According to r2SCAN+rVV10, an F atom (bonded to C, and to Ti of the surface) of intact adsorbed octafluorocyclobutane on bare C54-TiSi2(001) (coverage 0.64 per nm²) (remark: the thin slab distorts; the surface is metastable, as it has a lower form; at best metastable, as a reacted form is lower) has a bond length F-C of 1.36 Å, a bond length F-Ti (to the surface) of 2.40 Å and a height above the adsorbate-free surface's top heavy atom of 2.4 Å.